First-principles data

* MoTe2 (Pa-3): LDA (VWN) (remark: doubtful: it includes the strain energy of another functional's geometry) energy relative to the P21/m phase 410.4 meV per atom